Simulation summary

| Crystal | Space group | System | Theory | Remark | Result |
|---|---|---|---|---|---|
| interstitial B at the coincidence interface of Si-terminated NiSi2(111) with Ti-terminated TiN(111) | - | one solute atom per 0.88 nm², matched at 7:12 surface cells, rotated by 10.9°, TiN strained by -2.8% and -2.8% | r²SCAN | this method missed its lab check; an idealized interface, with no sites tried inside the TiN; the conductor would break within itself first; a host atom has crossed to the other face | Rice-Wang strengthening energy per solute atom (positive = strengthening, negative = embrittling), solute remaining on the NiSi2 surface 0.26 eV; ΔW_sep (solute on the NiSi2 fracture surface) 0.05 J/m2 |
| the reaction Mo(NH)F5* → MoF5* + NH* on Mo/N-terminated β-Mo2N(001) | - | - | RPBE//rev-vdW-DF2 | - | energy barrier for the surface reaction from the adsorbed initial state 0.71 eV |
| In,Nb-codoped polar orthorhombic HfO2 (Pca2₁) with 6.25% In and 6.25% Nb on the cation sites | - | stress-free, one quasi-random Hf28In2Nb2O64 cell | HSE06 | not checked against measurements | arithmetic mean of the Voigt and Reuss bulk moduli 206 GPa; Hill-averaged shear modulus 112 GPa |
| cubic BeSe | F-43m | shifted (110) APB, after sliding sideways from the ideal structure | LDA on r2SCAN geometries | not checked against measurements | fault energy per unit area 705 mJ/m² |
| cubic Rh | Fm-3m | Ga substituting for Rh at the (111) coherent twin boundary | r²SCAN | not checked against measurements | E_seg at the site nearest the fault plane, negative for binding -0.064 eV; minimum segregation energy among sites near the fault, negative if attractive -0.066 eV |
| OSG (SiCOH) with one methyl group per Si atom (modeled as Si22C22O33H66) | - | reaction Si-CH3 + H2 → Si-H + CH4 of one molecule with one Si-CH3 bond, lowest found in a search over such bonds | r2SCAN on r2SCAN+rVV10 geometries | barely checked against measurements; the glass is a bond-switching model; probably about 0.2 eV too low, to judge by coupled cluster on molecules | transition-state energy relative to the gas-phase molecule and pristine glass 2.86 eV |
| bare Cu(111) | - | surface Cu atom (bonded to 9 Cu, and to N of the adsorbate; 0.2 Å above the adsorbate-free surface's top heavy atom; one of 2 alike) beside intact adsorbed SiMe2(NMe2)2, coverage 1.14 per nm² | r2SCAN on r2SCAN+rVV10 geometries | - | atoms-in-molecules (AIM) charge on Cu in the ground state 0.12 e; Bader charge on Cu in the core-hole state, including the charge of the hole 0.61 e |
| elementary step N2H4* → NH2NH* + H* on CH2CHCH2-covered Mo(110) with 2.7 preadsorbed CH2CHCH2 per nm² | - | 1.12 nm² cell | r2SCAN+rVV10//rev-vdW-DF2 | the same calculation in rev-vdW-DF2 missed its lab check on clean surfaces' barriers; any barrier to entering the layer is left out | transition-state energy referenced to the vapor-phase reactant -0.61 eV |
| bare (0001) face of ruthenium | - | reaction HfCp(NMe2)3 → C11H22HfN3* + H* (by C-H scission; HfCp(NMe2)3 = (cyclopentadienyl)tris(dimethylamido)hafnium) at a full inhibitor layer of isopropanol (bound by iPrOH → C3H7O* + ½ H2; 3.8 per nm²), 1.57 nm² cell | optB88-vdW//r2SCAN+rVV10 | not checked against measurements; the inhibitors move aside, over an unknown barrier | apparent barrier (transition state vs. separated reactants) 0.67 eV; ETS − EIS, with the adsorbed state as initial state (IS) 1.49 eV; ΔETS = ETS(with inhibitor) − ETS(without inhibitor), best site on each surface 2.84 eV; reaction energy with the products still adsorbed, referenced to the separated reactants 0.01 eV |
| clean CoSi2(111) surface with Si–Co–Si trilayer termination | - | Si atom (in SiH3; bonded to 3 H, and to Co of the surface) of reacted SiH4 (split into SiH3 (on Co) and H (on Co and Si)), coverage 0.91 per nm² | PBEsol ΔSCF on r2SCAN+rVV10 geometries | its lab check passed, but had no case like this; other products may be lower | Si 2p3/2 core-level binding energy (CLBE, Fermi-level reference, aligned to one measured peak) 99.25 eV; binding energy offset of the silicon 2p3/2 photoemission peak from the substrate's own peak -0.33 eV |
| gas-phase ion-pair formation e⁻ + InH(OEt) → InH⁻ + OEt⁺ (rearranged) + e⁻ | - | - | B2GP-PLYP-D3(BJ)//ωB97X-D3(BJ) | not checked against measurements | thermodynamic energy threshold E_thr at 0 K 7.89 eV |
| RuCp2 adsorbed on amorphous SiO2 with 4.1 F per nm² | - | coverage 0.69 per nm², intact | ωB97M-V//r2SCAN+rVV10 | not checked against measurements; one small patch, and a learned potential made the glass; the surface is metastable, as it has a lower form | E_ads (negative for stable adsorption) -0.65 eV |